{"formula": "MoNiGa", "sg": "P-62m", "case": "on the lattice of TaNiGa", "xc": "HSE03", "density of states N(E) averaged over approximately E_F ± 0.2 eV [states/eV per atom]": 0.933}
{"formula": "Ra2LaAsO6", "sg": "Fm-3m", "xc": "DFT (r2SCAN)", "formation energy per atom [eV atom⁻¹]": -2.70}
{"formula": "InBSb2", "sg": "P-4m2", "xc": "DFT (r2SCAN)", "a-axis length [Å]": 4.104, "length of lattice vector c [Å]": 12.26, "mass per unit volume [g/cm3]": 5.934, "⟨d_NN⟩ [Å]": 2.523, "d_min(B–first shell) [Å]": 2.386, "first-shell B bond distance (max.) [Å]": 2.392}
{"formula": "Sc2O2IBr", "sg": "C2/m", "xc": "vdW-DF2", "remark": "doubtful", "directionally averaged hole effective mass (harmonic mean) [mₑ]": 0.915}
{"formula": "La2Al3Ga", "sg": "Pmm2", "xc": "OFR2", "formation energy per atom [eV atom⁻¹]": -0.59}
{"formula": "BS", "sg": "P-3m1", "xc": "PET-MAD-S 1.6+D3(BJ) (machine-learned potential)", "volume per atom [Å³/atom]": 13.5}
{"formula": "Ni2In3", "sg": "P-3m1", "case": "+0.8% uniaxial strain along [11-20]", "xc": "DFT (PBEsol)", "density of states N(E) averaged over approximately E_F ± 0.2 eV [states/eV per atom]": 0.336, "strain energy per atom [meV/atom]": 0.446, "tension-positive uniaxial stress [GPa]": 0.967}
{"formula": "Mg3BeSe4", "sg": "P-43m", "xc": "hybrid DFT (HSE06)", "directionally averaged hole effective mass (harmonic mean) [mₑ]": 0.535}
{"formula": "CaAl2La", "sg": "Fm-3m", "xc": "DFT (PBEsol)", "mass per unit volume [g/cm3]": 3.781, "⟨d_NN⟩ [Å]": 3.215, "a-axis length [Å]": 7.424, "mean Al-site bond distance (CN = 8) [Å]": 3.215}
{"formula": "Fe6ZnGe", "sg": "P4/mmm", "case": "+1.6% biaxial strain in the (001) plane", "xc": "DFT (r2SCAN)", "density of states N(E) averaged over approximately E_F ± 0.2 eV [states/eV per atom]": 0.446, "spin polarization near E_F [%]": -39.50, "largest local magnetic moment (spin contribution) [μB]": 2.701, "strain energy per atom [meV/atom]": 2.432, "mean in-plane normal stress in the tension-positive convention [GPa]": 1.280}
{"formula": "Nb2WZn", "sg": "P4/mmm", "xc": "r²SCAN+SOC", "calculated bandgap [eV]": 0.00}
{"formula": "SrZn2F6", "sg": "C2/m", "case": "-2.4% biaxial strain in the (001) plane", "xc": "DD-r²SCANH", "calculated bandgap [eV]": 10.69}
{"formula": "BaFe2SbAs", "sg": "I4mm", "xc": "PET-OMat-S (machine-learned potential)", "formation energy per atom [eV atom⁻¹]": -0.37}
{"formula": "Cs2PuBrCl5", "sg": "Cm", "xc": "TM", "remark": "doubtful: it includes the strain energy of another functional's geometry", "formation energy per atom [eV atom⁻¹]": -2.09}
{"formula": "La4Se3S", "sg": "Pm-3m", "xc": "hybrid DFT (HSE06)", "remark": "doubtful: it includes the strain energy of another functional's geometry", "formation energy per atom [eV atom⁻¹]": -2.22}
{"formula": "Zn5SSe2Te2", "sg": "R3m", "xc": "hybrid DFT (HSE06)", "calculated bandgap [eV]": 1.47}